compound  space group  theory  remark  formation energy referenced to the Cmcm phases of Sr2Ga3 and Sr2Al3 [meV atom⁻¹]
ordered Sr2Al1.5Ga1.5  No. 38  PBEsol  doubtful: two programs disagree under PBEsol  -0.766